{"compound": "bare ruthenium(0001)", "system": "tricarbonyl(trimethylenemethane)ruthenium adsorbed on a full inhibitor layer of butanal (bound by butanal → C4H7O* + ½ H2; 3.8 per nm²), 1.57 nm² supercell", "method": "transition-state theory on r²SCAN+rVV10", "remark": "not checked against measurements; with estimated vibrations", "kB T² d ln k_des/dT for molecular desorption at 250 °C [eV]": 0.50, "log10 A (s⁻¹), molecular desorption, 250 °C": 17.6, "log10 k_des (k_des in s⁻¹) for desorption of the intact molecule at 150 °C": 11.6, "log10 k_des (k_des in s⁻¹) for desorption of the intact molecule at 250 °C": 12.8}